r2SCAN+rVV10 gives BrCo2N (C2) a site magnetic moment (max.) of 1.91 μ_B, a net magnetization of 0.00 T, an absolute DOS spin polarization at EF of 0.0 % and a magnetic energy difference ΔE = E_other − EFM (lowest-energy other order) of -179 meV per magnetic atom. PBEsol gives DyIn3Rh4 (Im-3m) an energy to promote an f electron to empty band states (Hubbard-I limit) of 3.7 eV.